Simulation summary

DFT (PBEsol) gives AuHg₄ in I4/m, no. 87 (remark: doubtful: it relaxed to a cell whose proportions differ from the given one's by over 8%) a density of states N(E) averaged over approximately EF ± 0.2 eV of 0.354 states/eV per atom.
LC-ωPBE gives C₄H₂₀Al₄Cl₂P₂O₆ in P-1, no. 2 a computed VBM–CBM gap of 8.07 eV.
rev-vdW-DF2 gives Ge2Sn3S2Se8 in P3m1 an enthalpy of formation of -0.26 eV/atom.
DFT-LDA predicts that CrP₂Se₆ in R3, no. 146 has a density of states N(E) averaged over approximately EF ± 0.2 eV of 0.521 states/eV per atom and a largest atomic spin magnetic moment of 2.670 μB.
HSE12s+SOC predicts that C6H8Cl2N2Pd in P2/c has a computed lowest direct bandgap of 3.583 eV and a direction-averaged hole mass mh (harmonic mean) of 1.153 m_0.
DFT (PBEsol) gives Co3GeSi in Cmcm a magnetization M of 0.25 μB/atom.
r2SCAN+D3(BJ) predicts that TiSe₂ in R-3m, no. 166 has a density of states N(E) averaged over approximately EF ± 0.2 eV of 0.214 states/eV per atom and an average vF of 3.550 10⁵ m/s.
DFT (PBEsol) gives Y₂Mn₂Ga₂B in C2/m, no. 12 a density of states N(E) averaged over approximately EF ± 0.2 eV of 0.603 states/eV per atom.
HSE06 hybrid DFT predicts that HfVNi4Si4 in Cmmm has a computed VBM–CBM gap of 0.00 eV.
HSE06 hybrid DFT gives Pd₃Cu₃Au₂ in Cmmm, no. 65 a density of states N(E) averaged over approximately EF ± 0.2 eV of 0.248 states/eV per atom.
MACE-MPA-0 (machine-learned potential) predicts that Nb₃Ru₂Mo₄ in P-3m1, no. 164 (remark: without LO-TO splitting) has a top zone-centre optical mode of 214 cm⁻¹.
HSE06@PBE predicts that ordered Sn₀.₂₅Si₀.₇₅O₂ in Immm, no. 71 has a computed lowest direct bandgap of 5.700 eV.
AM05 gives PtAgF4 in C2/m a V/N of 15.4 Å^3/atom.
HSEsol gives Rh₅Ag in Cmmm, no. 65 a computed VBM–CBM gap of 0.00 eV.
r2SCAN+D3(BJ) gives ZrNbSn₂Te₈ in Pm, no. 6 a V/N of 31.6 Å^3/atom.
SCAN predicts that CsRb2MnO4 in I-42m has a magnetization M of 0.25 μB/atom.